Simulation summary

In experiments on Te (P3121), the bulk modulus is 23 GPa (298 K). r2SCAN+D4 gives trigonal Te a bulk modulus B_0 of 21 GPa.